Computed values

Q: What does DFT (PBEsol) give for Ge substituting for Se in stannite Cu2CdSnSe4 [I-42m] (1 in 16)?
A: The calculated gap between the highest occupied and lowest unoccupied levels is 0.000 eV.

Q: What does HSE06 hybrid DFT give for the Hf-Zn-Ga compound HfZn3Ga3 [R-3m]?
A: The elastic stiffness constant C33 is 147.4 GPa, the elastic stiffness constant C44 is 34.86 GPa and the Voigt-Reuss-Hill Poisson ratio ν_VRH is 0.245.

Q: What does HISS give for a (1 0 0)-oriented surface of barium indium telluride (BaIn2Te4) [I422] (4.2-Å-thick slab)?
A: The calculated band gap is 2.73 eV.

Task: estimate the DFT (PBEsol) result for Se_As in K2SiAs2 [Ibam] (1 out of 12) (remark: doubtful: it relaxed to a cell whose proportions differ from the given one's by over 8%).
Answer: substitution energy E_sub -0.12 eV

Task: estimate the DFT (PBEsol) result for the Ni-Ag-Sn compound Ni2AgSn [Ama2].
Answer: average DOS within approximately ±0.2 eV of the Fermi level 0.647 states/eV per atom

Q: What does DFT (PBEsol) give for Sr2CaLaIr [P4/mmm]?
A: The average DOS within approximately ±0.4 eV of the Fermi level is 0.770 states/eV per atom.

Q: What does PET-OMat-S (machine-learned potential) give for V_Ti (q = 0) in Ti-Pt-Sn compound TiPt6Sn [P4/mmm] (supercell size: 32 atoms, reference: pure elements)?
A: The defect formation enthalpy ΔH_f is 3.73 eV.

Task: estimate the HSE06 hybrid DFT result for the Ca-Sr-Ni-Pd compound Ca2Sr6NiPd [Amm2].
Answer: average DOS within approximately ±0.4 eV of the Fermi level 0.614 states/eV per atom, Voigt–Reuss–Hill shear modulus 11.08 GPa, Young's modulus (Voigt–Reuss–Hill average) 27.15 GPa, maximum zone-centre vibrational frequency of the computational cell 157.1 1/cm, enthalpy of mixing ΔH_mix from the I4mm end members CaSr3Pd and CaSr3Ni 0.141 meV per atom and Voigt-Reuss-Hill Poisson ratio ν_VRH 0.225

Task: estimate the r2SCAN meta-GGA result for InAl5SbAs5 [Pmm2].
Answer: direction-averaged hole mass m_h (harmonic mean) 0.370 m₀

Task: estimate the DFT (PBEsol) result for the (110) surface of HfPdZn2 [F-43m] (8.9 Å film).
Answer: surface energy σ 1.65 J/m²

Q: What does SevenNet-0 (machine-learned potential) give for Y8Bi2TeS5 [Immm]?
A: The E_f is -1.58 eV atom⁻¹.

Task: estimate the HSE06 hybrid DFT result for Te_i (q = 0) in GeBi2Sb2Te7 [P-3m1] (36 atoms/cell).
Answer: calculated widest band gap in the vicinity of the Fermi level 0.694 eV and calculated gap between the highest occupied and lowest unoccupied levels 0.694 eV

Task: estimate the DFT (PBEsol) result for the Nb-W-Mo compound NbW3Mo8 [Cmmm].
Answer: bulk modulus B 282 GPa

Task: estimate the PBEsol+U result for γ-TiAl.
Answer: average DOS within approximately ±0.4 eV of the Fermi level 0.895 states/eV per atom

Q: What does r2SCAN meta-GGA give for a (1 0 0)-oriented surface of Cr-Ir-Rh compound CrIr2Rh [I-4m2] (3.8-Å-thick slab) (remark: doubtful)?
A: The work function φ is 4.70 eV.

Task: estimate the DFT (PBEsol) result for a (100) film of Sc-Fe-Co compound Sc4FeCo3 (~9 Å thick ({110} of the parent cubic lattice), outermost Co replaced by Ir).
Answer: ⟨d_NN⟩ 2.641 Å, thickness between the outermost atoms 6.852 Å and separation between a replacement atom and the closest atom in the rest of the thin film 2.618 Å

Q: What does DFT (PBEsol) give for the (10-10) surface of HfPdSi [P-62m] (18.9 Å film)?
A: The work function φ is 4.25 eV.

Task: estimate the PBEsol+DMFT result for a sheet of MnAsSe4 [C2/m] (number of layers: 1).
Answer: maximum long-time d-shell magnetic moment in the paramagnetic phase 2.858 μ_B and largest equal-time local magnetic moment of any d shell 3.162 μ_B

As measured, CuSbS2 (Pnma) has an optical gap of 1.5 eV (surface oxidised to antimony oxide, optical measurements).
Q: What does r2SCAN meta-GGA give for CuSbS2 [P-1]?
A: The calculated widest band gap in the vicinity of the Fermi level is 1.232 eV and the calculated gap between the highest occupied and lowest unoccupied levels is 1.232 eV.

Q: What does DFT (PBEsol) give for V_Nb (q = 0) in CaB2NbO6 [R-3] (40 atoms/cell)?
A: The average DOS within approximately ±0.4 eV of the Fermi level is 0.281 states/eV per atom.

Q: What does r2SCAN meta-GGA give for Nb5Ir4Rh [P4/mmm]?
A: The E_f is -0.56 eV atom⁻¹.

Q: What does AM05 give for W_Ta in sodium lithium tantalum sulfide (Na2LiTaS4) [P-42m] (1 out of 4)?
A: The substitution energy E_sub is 2.56 eV.

Q: What does PET-OMAD-S (machine-learned potential) give for the La-Pt-Zn-Cd compound La3Pt4Zn2Cd2 [Imm2]?
A: The Voigt–Reuss–Hill shear modulus is 17.44 GPa, the Young's modulus (Voigt–Reuss–Hill average) is 49.18 GPa, the maximum zone-centre vibrational frequency of the computational cell is 173.2 1/cm, the enthalpy of mixing ΔH_mix from the Immm end members La3Pt4Zn4 and La3Pt4Cd4 is 9.418 meV per atom, the Voigt-Reuss-Hill Poisson ratio ν_VRH is 0.410 and the longitudinal wave velocity of the polycrystalline aggregate is 3.227 km/s.

Q: What does r2SCAN meta-GGA give for a Ga2Al2NP3(0 1 0) slab [Cm] (7.3-Å-thick slab)?
A: The EA is 3.83 eV.

Task: estimate the HSE06 hybrid DFT result for Ga2Al3BAs6 [Cm].
Answer: calculated band gap 1.32 eV

Q: What does r2SCAN+D4 give for Se substituting for I in RaBiO2I [Cmcm] (1 in 8)?
A: The substitution energy E_sub is 2.39 eV.

Task: estimate the r2SCAN meta-GGA result for a vanadium-for-Ge substitution (site 2 of 2) in Ge3N4 [P31c] (1 out of 12).
Answer: unit-cell edge length a 8.245 Å, unit-cell edge length c 5.955 Å, mean distance between the dopant and its 4 nearest neighbours 1.858 Å and ΔV/V (per-atom volumes) 0.835 %

Q: What does HSE06+D3(BJ) give for a sheet of HfTaSe2Te2 [C2/m] (2 layers)?
A: The calculated band gap is 0.00 eV.

Q: What does DFT-LDA give for Pd_Al (12-fold site) in ε-Fe5Al8 (1 out of 16) (remark: doubtful: it includes the strain energy of another functional's geometry)?
A: The substitution energy E_sub is -0.28 eV.

Q: What does r2SCAN meta-GGA give for V_Sc (q = 0) in scandium hafnium boride (Sc2HfB6) [P6/mmm] (supercell size: 27 atoms, reference: pure elements)?
A: The defect formation enthalpy ΔH_f is 5.28 eV.

Q: What does HSE06 hybrid DFT give for Cu_Ir (q = 0) in iridium cobalt copper silicide (IrCoCuSi) [F-43m] (32 atoms/cell)?
A: The average DOS within approximately ±0.4 eV of the Fermi level is 0.282 states/eV per atom.

Q: What does HSE06 hybrid DFT give for a (1 1 0)-oriented surface of scandium zirconium oxide (Sc2Zr2O7) [C2/m] (10.6-Å-thick slab)?
A: The ionisation energy is 7.81 eV.